{"compound": "ordered Mg₀.₅Cd₀.₅HOF", "space_group": "Pm, monoclinic", "method": "r²SCAN+D3(BJ)-ATM", "remark": "doubtful", "hole mass (harmonic mean over directions) [m_e]": 1.931}
{"compound": "ScSb₂S₄Br", "space_group": "C2/m, monoclinic", "method": "PBEsol", "remark": "doubtful: it relaxed to a cell whose proportions differ from the given one's by over 8%", "hole mass (harmonic mean over directions) [m_e]": 0.499, "shear modulus (Hill average) [GPa]": 18.52, "Young's modulus (Hill average) [GPa]": 45.34, "Poisson's ratio (Hill average)": 0.224, "longitudinal speed of sound in a polycrystal [km/s]": 3.409}
{"compound": "ordered Cs₀.₅Li₀.₅H₂N", "space_group": "Pm, monoclinic", "method": "rMS-RPBEl", "hole mass (harmonic mean over directions) [m_e]": 1.440}
{"compound": "SrN₃F", "space_group": "P2₁/m, monoclinic", "method": "PBEsol", "hole mass (harmonic mean over directions) [m_e]": 2.123, "shear modulus (Hill average) [GPa]": 20.53, "Young's modulus (Hill average) [GPa]": 51.28, "Poisson's ratio (Hill average)": 0.249, "longitudinal speed of sound in a polycrystal [km/s]": 4.226}
{"compound": "CdZn₂BeTe₄", "space_group": "P4̄2m, tetragonal", "method": "PBEsol", "hole mass (harmonic mean over directions) [m_e]": 0.222, "shear modulus (Hill average) [GPa]": 23.04, "Young's modulus (Hill average) [GPa]": 59.89, "elastic constant C11 [GPa]": 71.16, "elastic constant C12 [GPa]": 40.04}
{"compound": "In₆Te₃Se₂S", "space_group": "P1, triclinic", "method": "HSE06+D3(BJ)", "remark": "doubtful: it relaxed to a cell whose proportions differ from the given one's by over 8%", "hole mass (harmonic mean over directions) [m_e]": 0.265, "shear modulus (Hill average) [GPa]": 20.79, "Young's modulus (Hill average) [GPa]": 52.20, "highest zone-centre vibration of the computed cell [cm⁻¹]": 263.5, "energy of mixing from In2TeSe and In2TeS in the Cm structure [meV/atom]": 0.054, "Poisson's ratio (Hill average)": 0.255}
{"compound": "Li2LaLuTe4", "space_group": "P2/m", "method": "r²SCAN+D3(BJ)", "hole mass (harmonic mean over directions) [m_e]": 0.580}
{"compound": "ordered MgHf₀.₅Zr₀.₅N₂", "space_group": "P2/m, monoclinic", "method": "PBEsol", "hole mass (harmonic mean over directions) [m_e]": 0.470, "shear modulus (Hill average) [GPa]": 134.8, "Young's modulus (Hill average) [GPa]": 327.2, "Poisson's ratio (Hill average)": 0.213, "longitudinal speed of sound in a polycrystal [km/s]": 7.314}